Calculated properties

crystal & symmetry & functional & result \\
\hline
monoclinic Cs$_2$Au$_2$ThSe$_4$ & C2/m, No. 12 & r²SCAN+rVV10 shifted to the HSE06 gap & refractive index at long wavelengths 2.60; electronic permittivity 6.74; refractive index at 589 nm 2.94; birefringence at long wavelengths 0.306; birefringence at 589 nm 0.416; onset of direct absorption at 1 per μm 1.79 eV \\
triclinic C$_{20}$H$_{40}$Ag$_2$N$_2$O$_6$S$_8$ & P$\bar{1}$, No. 2 & r²SCAN+rVV10 shifted to the HSE06 gap & refractive index at long wavelengths 1.78; electronic permittivity 3.17; refractive index at 589 nm 1.81; birefringence at long wavelengths 0.081; birefringence at 589 nm 0.087; Abbe number 39 \\